Q: What does rev-vdW-DF2 give for the reaction CH3C(CH2)CH2* → tmm* + H* on Mo(111) (tmm: trimethylenemethane) (remark: not checked against measurements)?
A: The Δ$_{r}$E for separately adsorbed species is -0.43 eV.

Q: What does r2SCAN+rVV10//rev-vdW-DF2 give for the reaction COOH* → CO2* + H* on Ru(10-15) (remark: not checked against measurements)?
A: The Δ$_{r}$E for separately adsorbed species is -0.78 eV.

Q: What does r2SCAN+rVV10//rev-vdW-DF2 give for the surface reaction CH$_{2}$C_ads → CHC_ads + H_ads on single-crystal Rh(111) (remark: not checked against measurements; the slab's lower magnetic state isn't used)?
A: The Δ$_{r}$E for separately adsorbed species is 0.25 eV.

Task: estimate the rev-vdW-DF2//r2SCAN+rVV10 result for the etch step Cl2(g) → 2 Cl (each on 1 Si) (Cl2 breaking its Cl-Cl bond) on bare Si(111), with adatoms and rest atoms (2×2) (1.54 nm² surface cell) (remark: not checked against measurements).
Answer: ΔE from the separated reactants to the product -5.02 eV

Task: estimate the RPBE//rev-vdW-DF2 result for the loss of one H atom from adsorbed AlHCl2 to the W(110) surface, leaving AlCl2* and H* (remark: this method puts whole depositions too far uphill; a pose with a barely broken bond is lower).
Answer: Δ$_{r}$E for separately adsorbed species 0.28 eV

Q: What does rev-vdW-DF2 give for RuCl₂(CO)₃* + AlCl₂* -> RuCl(CO)₃* + AlCl₃* on Al-terminated RuAl (100) (remark: this method puts whole depositions too far uphill)?
A: The Δ$_{r}$E for separately adsorbed species is -1.27 eV.

Q: What does r2SCAN+rVV10//rev-vdW-DF2 give for the reaction SiH3F* → SiH3* + F* on Si-terminated C54-TiSi2(111) (remark: not checked against measurements)?
A: The Δ$_{r}$E for separately adsorbed species is 0.05 eV.

Task: estimate the rev-vdW-DF2//r2SCAN+rVV10 result for the reaction O-H* + Ru(cymene)(chd) → O-Ru(cymene)(chd·H)* (Ru(cymene)(chd) = (1,3-cyclohexadiene)(p-cymene)ruthenium) on methyl-functionalized amorphous SiO$_{2}$ (model of SiOCH) with 2.8 Si-CH$_{3}$/nm² and 1.4 OH/nm² (1.45 nm² supercell) (remark: not checked against measurements; one patch of a glass that a learned potential made; the slab may have a lower form).
Answer: final-state energy with products adsorbed, relative to reactants at infinite separation -0.50 eV

Task: estimate the r2SCAN+rVV10 result for the reaction O-H* + AlMe2(OiPr) → O-AlMe2* + iPrOH (AlMe2(OiPr) = isopropoxodimethylaluminium) on TiN(111) ending in a complete oxygen layer at the would-be nitrogen sites, with every third O atom bonded to H (0.93 nm² supercell) (remark: not checked against measurements).
Answer: final-state energy with products adsorbed, relative to reactants at infinite separation -2.59 eV, net reaction energy with reactants and products at infinite separation -0.45 eV, energy of the separated products relative to the separated reactants, with surface annealing -0.83 eV and gaseous product desorption energy 2.14 eV

Task: estimate the optB88-vdW//rev-vdW-DF2 result for the reaction Al(CH3)3Cl* → Al(CH3)2Cl* + CH3* on Al-terminated Al3Ta(110) (remark: this method puts whole depositions too far uphill).
Answer: Δ$_{r}$E for separately adsorbed species -0.52 eV

Q: What does ωB97M-V//r2SCAN+rVV10 give for the reaction O-[C3H7Cl2Si]* + MoO2Cl2 → O-MoOCl2(O[C3H7Cl2Si])* at a full inhibitor layer of trichloro(propyl)silane (bound by Si(nPr)Cl3 + H* → SiC3H7Cl2* + HCl; 2.7 per nm²), less one molecule per cell, on amorphous Al$_{2}$O$_{3}$ film surface with an areal OH density of 7.2/nm² (1.11 nm² supercell) (remark: not checked against measurements; one patch of a glass that a learned potential made; the slab has a lower form)?
A: The final-state energy with products adsorbed, relative to reactants at infinite separation is -0.86 eV.

Task: estimate the rev-vdW-DF2//r2SCAN+rVV10 result for the reaction OH* + aniline → NHPh* + H2O on native copper oxide modeled as Cu$_{2}$O(100) with 5.6 bridging OH nm⁻² (1.43 nm² supercell) (remark: not checked against measurements).
Answer: final-state energy with products adsorbed, relative to reactants at infinite separation -0.72 eV, net reaction energy with reactants and products at infinite separation -0.23 eV and gaseous product desorption energy 0.49 eV

Q: What does rev-vdW-DF2 give for the surface reaction H$_{2}$O(ads) + O(ads) → 2 OH(ads) on Al/Rh-terminated RhAl(110) (remark: not checked against measurements)?
A: The Δ$_{r}$E for separately adsorbed species is -0.27 eV.

Task: estimate the optB88-vdW//rev-vdW-DF2 result for the reaction Ir(acac)* → Ir(CH3C(O)CC(CH3)O)* + H* on Ir(211) (acac: acetylacetonate) (remark: this method puts whole depositions too far uphill).
Answer: Δ$_{r}$E for separately adsorbed species -0.22 eV

Q: What does optB88-vdW//r2SCAN+rVV10 give for the reaction N-H* + HfCp(NMe2)3 → N-Hf(C5H5)(NMe2)2* + HNMe2 (HfCp(NMe2)3 = (cyclopentadienyl)tris(dimethylamido)hafnium) at a full inhibitor layer of CF3COOH (bound by CF3COOH + NH2* → C2O2F3* + NH3; 3.4 per nm²) on amorphous Si3N4 with 4.3 NH2 and 4.3 NH per nm² (1.16 nm² cell) (remark: not checked against measurements; its edge-sharing tetrahedra may be unusually reactive; one patch of a glass that a learned potential made; the slab has a lower form)?
A: The net reaction energy with reactants and products at infinite separation is 0.47 eV.

Task: estimate the RPBE//rev-vdW-DF2 result for the reaction cyclo[C(CH3)CH2CH2CH2CH2]* → cyclo[C(CH3)CH2CH2CH2CH]* + H* on Pt(111) (remark: not checked against measurements).
Answer: Δ$_{r}$E for separately adsorbed species -0.29 eV